Calculated properties

[r2SCAN] BiCuSr [P6̄m2], Sn_Bi center, 1 in 8 (remark: doubtful): electronic density of states near the Fermi level (within about 0.4 eV) = 0.247 states/eV per atom
[HSE06] AuGa₂SrZn [I4̄m2]: electronic density of states near the Fermi level (within about 0.4 eV) = 0.368 states/eV per atom
[r2SCAN] Ag14GaGe [Amm2], neutral Ag vacancy (site 7 of 7), 32-atom cell: electronic density of states near the Fermi level (within about 0.4 eV) = 0.287 states/eV per atom
[HISS] Co₃Si [I4/mcm], Zn_Si center, 1 in 8 (remark: doubtful: the cells may be in different spin or electronic states, so their differences needn't come from the stated change): electronic density of states near the Fermi level (within about 0.4 eV) = 0.155 states/eV per atom, spin polarisation near the Fermi level = 36.23 %, total spin moment m_s of the cell = 37.84 Bohr magnetons, largest on-site spin moment = 1.739 Bohr magnetons
[r2SCAN+rVV10] NbO [Pm3̄m]: electronic density of states near the Fermi level (within about 0.4 eV) = 0.368 states/eV per atom
[r2SCAN] Al₃Au₂Ba [C2/m]: electronic density of states near the Fermi level (within about 0.4 eV) = 0.388 states/eV per atom
[WC] L1₂-ordered AgPt₃, Pb_Ag center, 12.5% Pb: electronic density of states near the Fermi level (within about 0.4 eV) = 0.899 states/eV per atom
[LDA] PdRuSc₂ [P4/mmm] (remark: doubtful): electronic density of states near the Fermi level (within about 0.4 eV) = 0.353 states/eV per atom